DFT results

formula & system & method & remark & segregation energy from its most stable site in bulk Cu (negative if bound) [eV] \\
\hline
Mg diffusion along the Σ17 (410)[001] symmetric tilt grain boundary in fcc Cu & - & r²SCAN & this method missed its lab check & -0.99 \\
diffusion of Pt along the coincidence interface between Cu(111) and N-terminated TiN(111) & 4:3 surface unit cells, twist angle 30°, in-plane strain in TiN of -2.4% and -2.4% & RPBE & the same calculation in r2SCAN missed its lab check; an idealized interface & -0.03 \\
Co diffusion along the coherent interface of Cu(111) with two sheets of h-BN & 1:1 surface unit cells, twist angle 0°, in-plane strain in BN of 0.7% and 0.7% & rev-vdW-DF2 & the same calculation in r2SCAN missed its lab check; an idealized interface & 0.04 \\